formula & space group & system & method & remark & result \\
\hline
Pt$_{5}$Al$_{3}$ & Pbam, #55 & nickel-for-platinum substitution (next to 5 Al and 7 Pt), 1 in 20 & DFT-r2SCAN & - & lattice constant a 5.389 Å; lattice constant b 10.74 Å; lattice constant c 3.972 Å; mean distance from the doped site to its 12 nearest neighbours 2.701 Å; change in volume per atom -1.040 % \\
InHBr & C2/m, #12 & - & DFT-PBEsol & - & lattice constant a 17.65 Å; lattice constant b 4.372 Å; lattice constant c 4.634 Å; density 3.766 g/cm³; mean distance to the nearest neighbour 2.234 Å; β of the conventional cell 105.2 ° \\
ScPbIO$_{6}$ & P312, #149 & - & DFT-r2SCAN & - & lattice constant a 5.379 Å; lattice constant c 5.267 Å \\
Ra2ScPtO6 & Fm-3m & S substituting for O, 1 in 24 & DFT-r2SCAN & - & lattice constant a 8.341 Å; mean distance from the doped site to its 2 nearest neighbours 2.290 Å; change in volume per atom 2.943 % \\
Ge$_{5}$Si$_{7}$ & Pm, #6 & arsenic-for-germanium substitution (site 1 of 5), 1 in 10 & DFT-r2SCAN & - & lattice constant a 5.515 Å; lattice constant b 3.927 Å; lattice constant c 11.71 Å; mean distance from the doped site to its 4 nearest neighbours 2.455 Å; change in volume per atom -0.180 % \\
Nb$_{6}$FeSn & Pm-3, #200 & cobalt-for-iron substitution, 1 in 4 & DFT-PBEsol & - & lattice constant a 5.143 Å; mean distance from the doped site to its 12 nearest neighbours 2.855 Å; change in volume per atom 0.156 % \\
NbOBr$_{3}$ & P-42$_{1}$m, #113 & iodine-for-bromine substitution (1-fold site), 1 in 24 & HSE06+D3 & - & lattice constant a 11.94 Å; lattice constant c 3.909 Å; mean distance from the doped site to its nearest neighbour 2.635 Å; change in volume per atom 1.201 % \\
RhIn$_{6}$ & P4/mmm, #123 & zinc-for-indium substitution (site 1 of 3), 4.17% Zn & DFT-r2SCAN & - & lattice constant a 4.560 Å; lattice constant c 7.948 Å; mean distance from the doped site to its 12 nearest neighbours 3.223 Å; change in volume per atom -1.518 % \\
CaCu$_{6}$Si$_{2}$ & P4/mmm, #123 & - & DFT-r2SCAN & - & lattice constant a 4.041 Å; lattice constant c 7.734 Å \\
K$_{2}$PdSe$_{2}$ & C2/m, #12 & chlorine-for-selenium substitution, 1 in 14 & DFT-r2SCAN & - & lattice constant a 8.327 Å; lattice constant b 9.651 Å; lattice constant c 3.779 Å; mean distance from the doped site to its 2 nearest neighbours 2.616 Å; change in volume per atom -0.232 % \\
inverse Heusler Fe$_{2}$CoGe & - & palladium-for-cobalt substitution, 1 in 8 & DFT-PBEsol & - & lattice constant a 5.664 Å; mean distance from the doped site to its 8 nearest neighbours 2.530 Å; change in volume per atom 1.908 % \\
CuSO$_{4}$ & - & nitrogen-for-oxygen substitution (1-fold site) in a sheet, 1 in 16 & DFT-r2SCAN & not the ground state & lattice constant a 4.483 Å; lattice constant b 7.122 Å; height between the outermost atoms 2.764 Å; mean distance from the doped site to its nearest neighbour 1.538 Å; change in area per atom -0.362 % \\